Simulation summary

## Mo(110)/amorphous Al2O3/Mo(110) with an excess of 6.2 O atoms nm⁻², O atom (bonded to 2 Al at 1.70 to 1.72 Å with an angle of 142°; 3.1 Å from the defect's centre; 2.7 Å into the amorphous Al2O3 from the electrode's outer plane) at Si on Mo's site (0.3 Å into the electrode from the electrode's outer plane) in a stack
LAK ΔSCF on r2SCAN geometries results
remark: atoms' shifts narrowly missed their lab check; one small model of the interface; the stack has a lower, rebuilt form; the shift's zero is unsure by a few tenths of an eV
O 1s binding energy shift with respect to the average in defect-free amorphous Al2O3 at 3–5.5 Å from the metal: -1.68 eV

## amorphous ZrO2 on amorphous Al2O3, O atom (bonded to 4 Zr at 2.06 to 2.38 Å; 3.3 Å from the defect's centre; 2.6 Å into the amorphous ZrO2 from the interface) at interstitial H (charge +1; 2.4 Å into the amorphous ZrO2 from the interface) in a stack
HSE06 ΔSCF results
remark: atoms' shifts narrowly missed their lab check; one small model of the interface
core-level shift (CLS) of O 1s from its mean binding energy inside the pristine (defect-free) amorphous ZrO2: 0.95 eV

## amorphous Ga-Zn-O with Ga:Zn = 1:1, O atom (of a hydroxyl; neighbours Ga at 1.88 Å (which has 4 O), Zn at 2.00 Å (5 O); H at 0.966 Å; 0.97 Å from the defect) at interstitial H (charge +1; as a hydroxyl; nearest metals Ga at 2.4 Å, Zn at 2.4 Å, Ga at 3.0 Å, Zn at 3.1 Å and Zn at 3.5 Å)
LAK ΔSCF on r2SCAN geometries results
remark: a learned potential made the glass; without the cell's charged background, about 0.2 eV higher per unit of positive charge
O 1s core-level binding energy shift relative to the O average in the defect-free film: 2.10 eV

## OH-terminated anatase TiO2(001) (4.7 terminal OH nm⁻²), O atom (bonded to C, and to Ti of the surface) of intact adsorbed EtCOOH, surface concentration Γ = 0.78 nm⁻²
PBEsol ΔSCF on r2SCAN+rVV10 geometries results
remark: not checked against measurements; the real surface's full reconstruction is left out
O 1s core-electron binding-energy shift relative to molecular propanoic acid in the gas phase, O bound to C: -0.40 eV

## amorphous SiO2 layer on beta-Ga2O3(001), O atom (bonded to 2 Si at 1.62 to 1.63 Å with an angle of 130°; 6.2 Å into the amorphous SiO2 from the interface) in a stack
PBEsol ΔSCF on HSE06 geometries results
remark: atoms' shifts narrowly missed their lab check; one small model of the interface; includes this model's interface dipole
O 1s photoemission peak shift on the binding-energy scale, measured from the mean position inside the β-Ga2O3: 0.82 eV
initial-state part of the O 1s shift (relative to the mean line inside the β-Ga2O3): -0.64 eV
final-state (screening) part of the O 1s shift (relative to the mean line inside the β-Ga2O3): 1.46 eV

## magnesium oxide, vanadium dopant on a Mg site, charge +3, atom: O with 1 V at 1.90 Å and 5 Mg at 2.16 to 2.40 Å, 1.9 Å from the defect
r2SCAN ΔSCF results
remark: such values missed their lab check
O 1s core-level shift relative to the perfect crystal: 1.90 eV
initial-state component of the oxygen 1s XPS chemical shift, referenced to the defect-free host: 2.78 eV
screening contribution to the O 1s binding-energy shift with respect to the pristine crystal: -0.88 eV

## amorphous Al2O3 layer on beta-Ga2O3(-201), O atom (bonded to 2 Al at 1.76 to 1.78 Å with an angle of 127°; 4.8 Å from the defect's centre; 1.0 Å into the amorphous Al2O3 from the interface) at an O vacancy (charge 0; 1.0 Å into the amorphous Al2O3 from the interface) in a stack
PBEsol ΔSCF on HSE06 geometries results
remark: atoms' shifts narrowly missed their lab check; one small model of the interface; the glass has partly ordered
O 1s core-level shift relative to the same atom in the defect-free structure: 0.04 eV
ΔEB^initial(O 1s) vs. the same atom without the defect: 0.03 eV
final-state (screening) contribution to the O 1s binding energy shift relative to the same atom in the defect-free structure: 0.01 eV

## amorphous Al2O3 on amorphous InGaZn4O7, O atom (bonded to 1 Zn at 2.04 Å and 2 In at 2.11 to 2.16 Å; 2.8 Å from the defect's centre; 2.6 Å into the amorphous InGaZn4O7 from the interface) at interstitial O (charge -2; 2.2 Å into the amorphous InGaZn4O7 from the interface) in a stack
PBEsol ΔSCF on HSE06 geometries results
remark: atoms' shifts narrowly missed their lab check; one small model of the interface; includes a wider rearrangement of the stack
core-level shift (CLS) of O 1s from its mean binding energy inside the pristine (defect-free) amorphous InGaZn4O7: -1.02 eV
O 1s initial-state shift with respect to the average binding energy in the interior of the amorphous InGaZn4O7 without the defect: -0.96 eV
screening contribution to the O 1s binding-energy shift with respect to the average inside the a-InGaZn4O7 without the defect: -0.06 eV

## amorphous InGaZnO_x (In/Ga/Zn molar ratio 1/3/6), O atom (neighbours Ga at 1.80 Å (which has 4 O), Zn at 1.94 Å (4 O), Zn at 1.99 Å (4 O)), melt-quench model no. 7, without defects
HSE06 ΔSCF on r2SCAN geometries results
remark: not checked against measurements; a learned potential made the glass
O 1s core-level binding energy shift relative to the O average in the defect-free film: -0.40 eV

## amorphous SiO2 on amorphous InGaZnO4 (model 2), O atom (bonded to 1 H at 0.97 Å, 1 Ga at 1.99 Å, 1 Zn at 2.17 Å and 1 In at 2.20 Å; bonded to the added H; 3.2 Å into the amorphous InGaZnO4 from the interface) at Cu on Ga's site with added H (charge 0; spin moment 1 μB; 3.6 Å into the amorphous InGaZnO4 from the interface) in a stack
PBEsol ΔSCF on HSE06 geometries results
remark: atoms' shifts narrowly missed their lab check; one small model of the interface; the mean of any spin-split line; a lower structure may be missing
O 1s core-level shift relative to the same atom in the defect-free structure: 1.95 eV

## hexagonal lanthanum oxide in #164, Zr-O pair (Zr_La–O_i), charge -1, atom: O with 1 Zr at 2.05 Å and 3 La at 2.49 to 2.57 Å, 2.0 Å from the defect
PBEsol ΔSCF on r2SCAN geometries results
remark: such values missed their lab check
oxygen 1s core-electron binding energy minus its value at the same site in the defect-free lattice: 0.30 eV
O 1s core-level binding energy shift relative to the average over O sites in the perfect crystal: 0.43 eV

## amorphous Al2O3 film on amorphous SiO2, O atom (bonded to 2 Si at 1.61 to 1.62 Å with an angle of 122°; 3.4 Å from the defect's centre; 1.7 Å into the amorphous SiO2 from the interface) at interstitial H (charge -1; 3.8 Å into the amorphous SiO2 from the interface) in a stack
HSE06 ΔSCF results
remark: atoms' shifts narrowly missed their lab check; one small model of the interface; atoms move off their sites; not converged with the cell's size
O 1s core-level shift relative to the same atom in the defect-free structure: -0.65 eV

## α-Al2O3 (0001) (hydroxylated, bridging OH: 15.3 nm⁻²), O atom (in CH3AlClO3; bonded to 2 O) of the adsorbed product of the step O-AlMeCl* + O3 → O-AlCl(CH2-OOOH)* (earlier: AlMe2Cl monomer binds at O-H and loses Me as CH4), surface concentration Γ = 0.73 nm⁻²
PBEsol ΔSCF on r2SCAN+rVV10 geometries results
remark: not checked against measurements; the product may have lower forms; less sure, as electrons probably drifted into a level that the hole pulls down
core-level shift of O 1s with respect to the O bonded to 2 O in gaseous O3: -8.30 eV

## bare monoclinic-phase HfO2 (001) substrate, O atom (bonded to C, and to 2 Hf of the surface) of intact adsorbed CoCp(CO)2, surface concentration Γ = 0.95 nm⁻²
r2SCAN ΔSCF on r2SCAN+rVV10 geometries results
remark: not checked against measurements; the surface is metastable, as it has a lower form; a bond of the surface opens; less sure, as electrons probably drifted into a level that the hole pulls down
core-level O 1s binding-energy shift (relative to O bonded to C in gaseous CoCp(CO)2): -1.41 eV
final-state (screening) part of the O 1s shift (relative to O bonded to C in gaseous CoCp(CO)2): -1.40 eV

## amorphous In-Ga-O with In:Ga = 1:1, O atom (of a hydroxyl; neighbours Ga at 2.06 Å (which has 5 O), In at 2.24 Å (4 O), In at 2.30 Å (5 O); H at 0.977 Å; 0.98 Å from the defect) at interstitial H (charge -1; as a hydroxyl; nearest metals Ga at 2.6 Å, In at 2.7 Å, In at 2.9 Å, In at 2.9 Å and Ga at 2.9 Å)
r2SCAN ΔSCF results
remark: a learned potential made the glass; metals trap two of the electrons, and in HSE06 such forms are almost never as stable as charge +1; without the cell's charged background, about 0.2 eV higher per unit of positive charge
O 1s core-level binding energy shift relative to the O average in the defect-free film: 1.21 eV

## amorphous HfO2 film on amorphous In3GaZn2O8, O atom (bonded to 1 Zn at 1.98 Å, 1 Hf at 2.01 Å and 1 In at 2.11 Å; 6.5 Å from the defect's centre; 0.7 Å into the amorphous In3GaZn2O8 from the interface) at an O vacancy with added 2 H (charge +4; 0.3 Å into the amorphous In3GaZn2O8 from the interface) in a stack
HSE06 ΔSCF results
remark: atoms' shifts narrowly missed their lab check; one small model of the interface; includes a wider rearrangement of the stack; the passivant doesn't stay bonded at the defect
O 1s core-level shift relative to the same atom in the defect-free structure: 0.72 eV

## Si(001)–SiO2 interface model 2, O atom (bonded to 2 Si at 1.60 to 1.63 Å with an angle of 137°; 2.6 Å from the defect's centre; 1.5 Å into the amorphous SiO2 from the interface) at interstitial H (charge +1; 0.3 Å into the Si from the interface) in a stack
HSE06 ΔSCF results
remark: atoms' shifts narrowly missed their lab check; one small model of the interface
core-level shift (CLS) of O 1s from its mean binding energy inside the pristine (defect-free) amorphous SiO2: 0.21 eV

## amorphous InGaZnO_x (In/Ga/Zn molar ratio 1/1/2), O atom (neighbours Ga at 1.93 Å (which has 4 O), Zn at 1.97 Å (3 O), Zn at 1.99 Å (4 O), Zn at 2.05 Å (4 O); 2.57 Å from the defect) at an O vacancy holding one H (charge +1; as H on metal; the missing O was bonded to 2 In and 2 Zn; nearest metals Zn at 1.7 Å, In at 2.2 Å, In at 2.5 Å, Zn at 2.7 Å and Ga at 3.2 Å)
LAK ΔSCF on r2SCAN geometries results
remark: not checked against measurements; a learned potential made the glass; without the cell's charged background, about 0.2 eV higher per unit of positive charge
O 1s core-level binding energy shift relative to the O average in the defect-free film: 0.97 eV

## amorphous In-Zn-O with In:Zn = 5:1, O atom (of a hydroxyl; neighbours In at 2.26 Å (which has 6 O), In at 2.30 Å (5 O), In at 2.33 Å (6 O); H at 1.007 Å; 1.01 Å from the defect) at interstitial H (charge +1; as a hydroxyl; nearest metals In at 2.6 Å, In at 2.7 Å, In at 2.8 Å, In at 2.9 Å and In at 3.0 Å)
LAK ΔSCF on r2SCAN geometries results
remark: a learned potential made the glass; without the cell's charged background, about 0.2 eV higher per unit of positive charge
O 1s core-level binding energy shift relative to the O average in the defect-free film: 1.38 eV

## amorphous ZrO2 film on amorphous SiO2, O atom (bonded to 2 Si at 1.62 to 1.63 Å and 1 Zr at 2.73 Å; 3.8 Å from the defect's centre; 0.7 Å into the amorphous SiO2 from the interface) at interstitial H (charge -1; 0.4 Å into the amorphous SiO2 from the interface) in a stack
PBEsol ΔSCF on HSE06 geometries results
remark: atoms' shifts narrowly missed their lab check; one small model of the interface; includes a wider rearrangement of the stack; includes this model's interface dipole
core-level shift (CLS) of O 1s from its mean binding energy inside the pristine (defect-free) amorphous ZrO2: 1.53 eV
O 1s initial-state shift with respect to the average binding energy in the interior of the amorphous ZrO2 without the defect: 0.08 eV
screening contribution to the O 1s binding-energy shift with respect to the average inside the a-ZrO2 without the defect: 1.45 eV

## Ge(001)–GeO2 interface model 2, O atom (bonded to 2 Ge at 1.73 to 1.78 Å with an angle of 125°; 3.7 Å from the defect's centre; 1.7 Å into the amorphous GeO2 from the interface) at a Ge dangling bond (backed by three Ge) (charge -1; 0.3 Å into the amorphous GeO2 from the interface) in a stack
HSE06 ΔSCF results
remark: atoms' shifts narrowly missed their lab check; one small model of the interface
core-level shift (CLS) of O 1s from its mean binding energy inside the pristine (defect-free) amorphous GeO2: -1.16 eV

## amorphous InGaZnO_x (In/Ga/Zn molar ratio 2/1/3), O atom (neighbours Ga at 1.86 Å (which has 4 O), Zn at 1.99 Å (4 O), Zn at 2.09 Å (4 O), In at 2.18 Å (6 O)), melt-quench model no. 7, without defects
HSE06 ΔSCF on r2SCAN geometries results
remark: not checked against measurements; a learned potential made the glass
O 1s core-level binding energy shift relative to the O average in the defect-free film: 0.86 eV

## amorphous HfO2 film on amorphous InGaZnO4, O atom (bonded to 3 Hf at 2.09 to 2.11 Å; 2.2 Å into the amorphous HfO2 from the interface) in a stack
r2SCAN ΔSCF on HSE06 geometries results
remark: atoms' shifts narrowly missed their lab check; one small model of the interface
ΔEB(O 1s) referenced to the average line position inside the a-HfO2 layer: -0.14 eV

## amorphous HfO2 on amorphous SiO2, O atom (bonded to 2 Si at 1.59 to 1.64 Å with an angle of 124°; 2.7 Å from the defect's centre; 2.2 Å into the amorphous SiO2 from the interface) at an O vacancy with added 2 F (charge 0; 0.5 Å into the amorphous HfO2 from the interface) in a stack
HSE06 ΔSCF results
remark: atoms' shifts narrowly missed their lab check; one small model of the interface; includes a wider rearrangement of the stack; includes this model's interface dipole
core-level shift (CLS) of O 1s from its mean binding energy inside the pristine (defect-free) amorphous HfO2: 2.14 eV